Calculated properties

Within r2SCAN+D3(BJ), WSeTe (P3̄m1) (C2/m ordering, 10% unlike pairs) is found to have an energy relative to the C2/m order with 65% unlike pairs of 16.81 meV/atom.
Within BEEF-vdW, WSeS (Imm2) (remark: doubtful: it includes the strain energy of another functional's geometry) is found to have an energy relative to the C2/m order with 65% unlike pairs of 0.853 meV/atom.